DFT results

crystal & theory & remark & E$_{TS}$ − E$_{IS}$, with the adsorbed reactant as initial state [eV] \\
\hline
dissociation of adsorbed cyclo[CH(O)CH$_2$CHCHCHCHCH$_2$CH] into cyclo[C(O)CH$_2$CHCHCHCHCH$_2$CH]* and H* on Cu(111) & rev-vdW-DF2 & this method missed its lab check & 0.80 \\
I loss step SiI$_3$N(C(CH$_3$)(NCH$_3$))(CH$_3$)* → SiI$_2$N(C(CH$_3$)(NCH$_3$))(CH$_3$)* + I* on the Si-terminated RhSi(011) slab (MnP prototype, cell axes b < a < c) & optB88-vdW//rev-vdW-DF2 & the same calculation in rev-vdW-DF2 missed its lab check; a lower, chelated state may have been missed & 0.00 \\